Simulation summary

Q: What does PBEsol give for ZrTiFe7 (Cm, #8)?
A: The formation energy per atom is -0.2 eV per atom.

Task: estimate the r2SCAN result for Pb3Sn2SeTe4 (Imm2, #44).
Answer: formation energy per atom -0.4 eV per atom

Task: estimate the r2SCAN result for TaNbMn (Imma) (spins ferromagnetic) (remark: doubtful: it includes the strain energy of another functional's geometry).
Answer: formation energy per atom 0.1 eV per atom

Q: What does PBEsol give for Co5Cu2 (Immm, #71)?
A: The formation energy per atom is 0.1 eV per atom.

Task: estimate the PBEsol result for AgCuZnSnTe4 (Ama2, #40).
Answer: formation energy per atom -0.1 eV per atom

Task: estimate the r²SCAN+rVV10 result for Y4SnPTe2 (Imma, #74).
Answer: formation energy per atom -1.5 eV per atom

Task: estimate the r2SCAN result for MoZn2 (Cmcm).
Answer: formation energy per atom 0.1 eV per atom

Q: What does r2SCAN give for V2Fe3Sn3 (Pmmm, #47) (remark: doubtful: it includes the strain energy of another functional's geometry)?
A: The formation energy per atom is 0.2 eV per atom.

Task: estimate the LDA result for VCo4Al3 (P4/mmm, #123) (remark: doubtful).
Answer: formation energy per atom -0.5 eV per atom

Q: What does TM give for Tl2SnF2Cl4 (C2/m, #12) (remark: doubtful: it includes the strain energy of another functional's geometry)?
A: The formation energy per atom is -1.6 eV per atom.

Task: estimate the PET-MAD-S 1.6 (machine-learned potential) result for ordered GeMgS1.5Te0.5 (Cm, #8).
Answer: formation energy per atom -0.8 eV per atom

Task: estimate the PBEsol result for YLu2Au3 (P4/mmm, #123).
Answer: formation energy per atom -0.9 eV per atom